Calculated properties

Formula  Space group  Case  Method  Remark  Highest zone-center phonon [cm⁻¹]
Zn2CdS3  Cmc2_1, no. 36  -  r²SCAN  without LO-TO splitting  328
ScZrP2  R-3m  -  MACE-MPA-0 (machine-learned potential)  without LO-TO splitting  347
PtNi7B4  Cmm2, no. 35  -  GGA-PBEsol  without LO-TO splitting  557
Ta2Co3NiSi4  C222, no. 21  -  SevenNet-l3i5 (machine-learned potential)  without LO-TO splitting  560
CuGeAsSe  R3m, no. 160  -  MACE-MPA-0 (machine-learned potential)  without LO-TO splitting  256
ZnIn2GeAs4  I-42m, no. 121  -  r²SCAN  without LO-TO splitting  253
Be2Si2P3Bi  C2  -  GGA-PBEsol  without LO-TO splitting  588
Mg2CuAlTe4  I-42m, no. 121  -  PET-OMat-S (machine-learned potential)  without LO-TO splitting  292
NaLiCa2Br6  R3, no. 146  -  PET-OMat-S (machine-learned potential)  without LO-TO splitting  222
CuIn2PSe2  I-4m2, no. 119  -  GGA-PBEsol  without LO-TO splitting  310
LaMgPO  R-3m  -  MACE-MPA-0 (machine-learned potential)  without LO-TO splitting  435
WMn2Ni  P4/mmm, no. 123  -  GGA-PBEsol  without LO-TO splitting  286
Pd3Ge4  C2/m, no. 12  -  MACE-MPA-0 (machine-learned potential)  without LO-TO splitting  203
C3H9ISn  P2_1/m, no. 11  at 4.5 GPa  PET-OMAD-S+D3(BJ) (machine-learned potential)  doubtful: the cells may differ in a second way, such as a distortion that only some of them made, so their differences needn't come from the stated change; without LO-TO splitting  3131
Fe2PtAl3  P4/mmm, no. 123  -  SOGGA  without LO-TO splitting  382
TaRuPt4  F-43m, no. 216  -  GGA-PBEsol  without LO-TO splitting  319